Calculated properties

W$_4$TaS$_8$Se$_2$ (P1), substitutional phosphorus impurity at the selenium site (site 2 of 2), substitution level 1/4 / r²SCAN (remark: doubtful: the average over energy may be far from the value at the Fermi level itself, and can even change the other way) / near-Fermi-level density of states (DOS, window half-width ≈ 0.4 eV): 0.280 states/eV per atom
ordered LaPd$_2$Sb$_{1.5}$As$_{0.5}$ (P$\bar{4}$m2), neutral missing lanthanum atom, 30 atoms per supercell / GGA-PBEsol / near-Fermi-level density of states (DOS, window half-width ≈ 0.4 eV): 0.456 states/eV per atom
intermetallic Sc$_4$ZrRh$_5$ (P4/mmm), substitutional niobium impurity at the zirconium site, substitution level 1/4 / GGA-PBEsol / near-Fermi-level density of states (DOS, window half-width ≈ 0.4 eV): 0.599 states/eV per atom
BaCo2P4 (I4/mmm), Fe substituting for Co, 1 in 8 / HSE / near-Fermi-level density of states (DOS, window half-width ≈ 0.4 eV): 0.324 states/eV per atom
tantalum molybdenum telluride TaMoTe$_4$, substitutional antimony impurity at the tellurium site (site 2 of 4) in a sheet, substitution level 1/24 / HSE / near-Fermi-level density of states (DOS, window half-width ≈ 0.4 eV): 0.275 states/eV per atom
lanthanum cobalt carbide LaCoC (P4$_2$/mmc), substitutional gadolinium impurity at the lanthanum site, substitution level 1/8 / PBEsol+SOC / near-Fermi-level density of states (DOS, window half-width ≈ 0.4 eV): 0.717 states/eV per atom / total spin moment m$_s$ of the cell: 7.011 Bohr magnetons / highest spin magnetic moment among all atomic sites: 6.747 Bohr magnetons / maximum absolute local orbital moment: 0.026 Bohr magnetons
tantalum boride Ta$_3$B$_2$ (P4/mbm), substitutional sodium impurity at the tantalum site (12-fold site), substitution level 1/18 / r²SCAN / near-Fermi-level density of states (DOS, window half-width ≈ 0.4 eV): 0.297 states/eV per atom
iron cobalt nickel boride Fe$_3$Co$_4$NiB$_4$ (Cmm2), neutral iron antisite on the cobalt site (next to 4 B, 3 Co, 5 Fe and 3 Ni), 36 atoms per supercell / HSEsol / near-Fermi-level density of states (DOS, window half-width ≈ 0.4 eV): 0.245 states/eV per atom / spin polarization near E$_F$: -7.49 % / total spin moment m$_s$ of the cell: 44.37 Bohr magnetons / highest spin magnetic moment among all atomic sites: 2.982 Bohr magnetons
intermetallic Y$_4$Pd$_3$Cu (Pmm2) / DFT-LDA / near-Fermi-level density of states (DOS, window half-width ≈ 0.4 eV): 0.686 states/eV per atom
intermetallic NiAu$_7$ (Fm$\bar{3}$m), substitutional indium impurity at the gold site (next to 10 Au and 2 Ni), substitution level 1/28 / MS-PBEl / near-Fermi-level density of states (DOS, window half-width ≈ 0.4 eV): 0.458 states/eV per atom
hafnium platinum palladium telluride HfPtPd$_2$Te$_8$ (P3m1) / GGA-PBEsol / near-Fermi-level density of states (DOS, window half-width ≈ 0.4 eV): 0.438 states/eV per atom
Sc3C2Sb (P63/mmc) / HSE (remark: doubtful: the average over energy may be far from the value at the Fermi level itself, and can even change the other way) / near-Fermi-level density of states (DOS, window half-width ≈ 0.4 eV): 0.433 states/eV per atom
intermetallic PdCu$_4$In (F$\bar{4}$3m), substitutional magnesium impurity at the indium site, substitution level 1/4 / GGA-PBEsol / near-Fermi-level density of states (DOS, window half-width ≈ 0.4 eV): 0.367 states/eV per atom
intermetallic Ni$_3$Sn (P6$_3$/mmc), substitutional silver impurity at the tin site, substitution level 1/6 / DFT-LDA / near-Fermi-level density of states (DOS, window half-width ≈ 0.4 eV): 1.173 states/eV per atom
intermetallic CrRhPtPd (P4mm), substitutional vanadium impurity at the chromium site, substitution level 1/8 / GGA-PBEsol / near-Fermi-level density of states (DOS, window half-width ≈ 0.4 eV): 0.963 states/eV per atom / spin polarization near E$_F$: 0.80 % / total spin moment m$_s$ of the cell: 1.64 Bohr magnetons / highest spin magnetic moment among all atomic sites: 1.645 Bohr magnetons
molybdenum chromium carbide MoCrC (P3m1) / GGA-PBEsol / near-Fermi-level density of states (DOS, window half-width ≈ 0.4 eV): 0.708 states/eV per atom